Simulation summary

the SnSe<sub>2</sub>/WSi<sub>2</sub>N<sub>4</sub> vdW heterojunction was studied in HSE06 with r2SCAN's spin-orbit shift (remark: unreliable, as it has next to no gap), where its calculated bandgap of WSi<sub>2</sub>N<sub>4</sub> equals 2.73 eV and its calculated bandgap of SnSe<sub>2</sub> equals 1.45 eV. Within HSE06 with r2SCAN's spin-orbit shift, the SnS/ZnPS<sub>3</sub> vdW heterojunction is found to have a calculated bandgap of ZnPS<sub>3</sub> of 3.43 eV and a calculated bandgap of SnS of 2.13 eV. the BiOCl/MgAl<sub>2</sub>S<sub>4</sub> vdW heterojunction was studied in HSE06 with r2SCAN's spin-orbit shift, where its calculated bandgap of MgAl<sub>2</sub>S<sub>4</sub> equals 3.02 eV and its calculated bandgap of BiOCl equals 3.51 eV. Within HSE06 with r2SCAN's spin-orbit shift, the ZrSe<sub>2</sub>/ZrS<sub>2</sub> vdW heterojunction is found to have a calculated bandgap of ZrS<sub>2</sub> of 1.98 eV and a calculated bandgap of ZrSe<sub>2</sub> of 1.08 eV. Within HSE06 with r2SCAN's spin-orbit shift, the PtS<sub>2</sub>/PdS<sub>2</sub> vdW heterojunction is found to have a calculated bandgap of PdS<sub>2</sub> of 2.21 eV and a calculated bandgap of PtS<sub>2</sub> of 2.62 eV. Within HSE06 with r2SCAN's spin-orbit shift, the CdCl<sub>2</sub>/BiOBr vdW heterojunction is found to have a calculated bandgap of BiOBr of 3.08 eV and a calculated bandgap of CdCl<sub>2</sub> of 5.39 eV. Within HSE06 with r2SCAN's spin-orbit shift, the BiITe/WSSe vdW heterojunction is found to have a calculated bandgap of WSSe of 1.90 eV and a calculated bandgap of BiITe of 1.17 eV. the MoTe<sub>2</sub>/PtTe<sub>2</sub> vdW heterojunction was studied in HSE06 with r2SCAN's spin-orbit shift, where its calculated bandgap of PtTe<sub>2</sub> equals 0.646 eV and its calculated bandgap of MoTe<sub>2</sub> equals 1.37 eV. SnSe2 on MgAl2S4 was studied in HSE06 with r2SCAN's spin-orbit shift, where its calculated bandgap of MgAl<sub>2</sub>S<sub>4</sub> equals 3.02 eV and its calculated bandgap of SnSe<sub>2</sub> equals 1.45 eV. Within HSE06 with r2SCAN's spin-orbit shift, the WSe<sub>2</sub>/HfSe<sub>2</sub> vdW heterojunction is found to have a calculated bandgap of HfSe<sub>2</sub> of 1.13 eV and a calculated bandgap of WSe<sub>2</sub> of 1.72 eV. the MgAl<sub>2</sub>S<sub>4</sub>/PdSe<sub>2</sub> vdW heterojunction was studied in HSE06 with r2SCAN's spin-orbit shift, where its calculated bandgap of PdSe<sub>2</sub> equals 2.25 eV and its calculated bandgap of MgAl<sub>2</sub>S<sub>4</sub> equals 3.02 eV. Within HSE06 with r2SCAN's spin-orbit shift, PtS2 on In2Se3-oct is found to have a calculated bandgap of In<sub>2</sub>Se<sub>3</sub>-oct of 1.50 eV and a calculated bandgap of PtS<sub>2</sub> of 2.62 eV.